## arsenic vacancy (V_As) in the vicinity of the Al2O3/In0.5Ga0.5As(110) interface, IF 1, upper (110) In0.5Ga0.5As face against Al2O3, depth 3.1 Å in In0.5Ga0.5As, NN: 2 Ga, 2 In
hybrid DFT (HSE06) results
remark: one site in one model; this method missed its lab check
A_iso(115In) of the atom with the highest spin population, q = 0: 3521.5 MHz

## C_O-H complex near the a-HfO2/a-InGaZnO4 interface, a-InGaZnO4 side of interface 1, d = 0.9 Å
hybrid DFT (HSE06) results
remark: one site in one model; this method missed its lab check
A_iso(115In) of the atom with the highest spin population, q = +4: 6275.2 MHz

## interstitial In near the interface of amorphous HfO2 on amorphous InGaZn4O7, 0.4 Å into the amorphous HfO2 from interface 1, bonded to 4 O at charge +3, bonded to 3 O at charge +1
hybrid DFT (HSE06) results
remark: one site in one model; the defect moves or rebonds away from this site; this method missed its lab check
A_iso(115In) of the atom with the highest spin population, q = +2: 6436.9 MHz

## a P vacancy with added F near the interface of pseudomorphic In0.5Ga0.5As on InP(001), 2.3 Å into the InP from interface 1
hybrid DFT (HSE06) results
remark: one site in one model; its depth differs with its charge; this method missed its lab check
A_iso(115In) of the atom with the highest spin population, q = -1: 3270.8 MHz